Computed values

Ho3Tl (Pm-3m), (221) surface by r2SCAN meta-GGA -> γ_surf 1.13 J m⁻²
La3CuSiS7 (P63), (20-21) surface by r²SCAN+rVV10 -> γ_surf 0.91 J m⁻²